First-principles data

## an extra Rh atom in amorphous Ni50Ta50, relaxed from the largest voids, mean over sites
PBEsol on r²SCAN geometries results
remark: not checked against measurements; a learned potential made the glass; other atoms move most in some hops
saddle-point energy of the lowest-barrier hop relative to bulk Rh: 1.24 eV

## amorphous oxide with a metal composition of In:Ga:Zn = 1:3:2, O atom (bonded to 1 Ga and 2 Zn; 3.78 Å from the defect) at an O vacancy holding one H (charge +1; as H on metal; the missing O was bonded to 2 Ga and 1 Zn; nearest metals Ga at 2.0 Å, Ga at 2.0 Å, Zn at 2.9 Å, Ga at 3.2 Å and Ga at 3.3 Å)
HSE06 on r²SCAN geometries results
remark: such values missed their lab check; a learned potential made the glass
nuclear quadrupole coupling constant C_Q of ¹⁷O: 5.35 MHz

## amorphous Si3N4 with 4.3×10¹⁴ cm⁻² NH2 and 4.3×10¹⁴ cm⁻² NH, reaction C4H7O2* + H* → C3H8 + CO2* at a full inhibitor layer of butanoic acid (bound by nPrCOOH + NH2* → C4H7O2* + NH3; 4.3 per nm²), 1.16 nm² cell
rev-vdW-DF2//r²SCAN+rVV10 results
remark: r2SCAN+rVV10 missed its lab check on layers' densities and losses; its edge-sharing tetrahedra may be unusually reactive; one patch of a glass that a learned potential made; the slab has a lower form
activation energy: 3.42 eV
ΔE_rxn (adsorbed products): 0.19 eV
ΔE_rxn (separated products): 0.49 eV
by-product desorption energy: 0.30 eV

## molybdenum in Im-3m, beryllium on the molybdenum sublattice at the γus configuration for (112) slip by 1/2[11-1]
PBEsol on r²SCAN geometries results
remark: not checked against measurements
E_seg at the site nearest the fault plane, negative for binding: -0.696 eV

## gaseous SnHI3, name: hydridotriiodotin
ωB97M-V without VV10//ωB97X-D3(BJ) results
permanent dipole moment (PDM): 0.97 D

## L12 scandium trialuminide
r²SCAN + Boltzmann transport with electron-phonon scattering results
remark: this method missed its lab check on Hall coefficients for a constant mean free path
low-field ordinary Hall constant at 295 K (positive if hole-like): -2.01 ×10⁻¹⁰ m³/C
μ_Hall (T = 295 K, e-ph scattering only): 33 cm²/(V s)

## anosovite-type tritantalum pentanitride, W_i
r2SCAN meta-GGA results
Bader charge of the W atom in charge state +6: 2.57 e
Bader charge of the W atom in charge state +3: 1.84 e
Bader charge of the W atom in charge state +2: 1.66 e

## gallium–rhenium neutral-atom pair in isolation, lowest electronic state found, spin-unrestricted
scalar-relativistic CCSD(T) results
remark: less sure, as one determinant describes the pair poorly; unlike r2SCAN's
net number of unpaired electrons at 1.4 Å: 2